Crystal & Space group & experiment & Theory & Remark & Formation energy [eV/atom] \\
\hline
tetragonal AsGaO₃ & P4mm & - & r²SCAN+D3(BJ) & - & -1.36 \\
Nb6Zn7 & R-3m & - & PET-OMat-S (machine-learned potential) & - & -0.13 \\
monoclinic Cd₅Be₂STe₆ & Cm & - & PET-OMat-S+D3(BJ) (machine-learned potential) & - & -0.37 \\
TiCu2Al & Fm-3m & - & AM05 & - & -0.31 \\
monoclinic Cs₃RbO₈ & C2 & - & PBEsol & - & -0.85 \\
Ta3W3Ru2 & Immm & - & r²SCAN+rVV10 & doubtful: it includes the strain energy of another functional's geometry & -0.04 \\
orthorhombic Fe₅PtNi₆ & Immm & - & WC & doubtful: it includes the strain energy of another functional's geometry & -0.09 \\
cubic WMg₆ & Fm3̄m & - & PET-OMAD-S (machine-learned potential) & - & 0.35 \\
tetragonal TiAl₈ & I4/mmm & - & PET-OMat-S (machine-learned potential) & - & -0.11 \\
orthorhombic Sr₂Au₂Bi & Cmmm & - & RPA@r²SCAN & - & -0.83 \\
orthorhombic SrNb₂O₆ (strontium metaniobate) & Pbcn & - & MACE-MPA-0 (machine-learned potential) & - & -2.95 \\
orthorhombic Ga₄NAs₃ & Pmm2 & - & PET-OMAD-S (machine-learned potential) & - & -0.23 \\
tetragonal MnAu₅Al & P4/mmm & - & SevenNet-l3i5 (machine-learned potential) & - & -0.20 \\
orthorhombic Ti₄GeN₂ & Cmcm & - & PET-OMat-S (machine-learned potential) & - & -1.32 \\
Y6Al3O2 & I4/mmm & - & PBEsol & - & -1.25 \\
rhombohedral Fe₅Co₂Pt & R3m & - & MACE-MPA-0 (machine-learned potential) & - & -0.01 \\
rhombohedral ZnGeAs₂ (zinc germanium diarsenide) & R3m & ZnGeAs2 (I-42d): formation enthalpy = -73.2 kJ/mol & HSE06 & doubtful: it includes the strain energy of another functional's geometry & -0.16 \\
cubic LiZrCu₄ & F4̄3m & - & PBEsol & - & -0.10 \\
Cu4ZrSnO6 & Cm & - & PBEsol & - & -1.19 \\
trigonal MoCr₃Al₂C₂ & P3m1 & - & SCAN & doubtful: it includes the strain energy of another functional's geometry & -0.07 \\
monoclinic ZnV₂O₆ (zinc metavanadate) & C2 & - & SOGGA & doubtful: it includes the strain energy of another functional's geometry & -2.13 \\
tetragonal Ge₃SnSe₂Te₂ & P4mm & - & r2SCAN & - & -0.13 \\
Au4CoSn2S7 & C2 & - & rSCAN & not the ground state; doubtful: it includes the strain energy of another functional's geometry & -0.24 \\
hexagonal Nb₃Co₃Ge₂Si & P6̄2m & - & PBEsol & - & -0.54 \\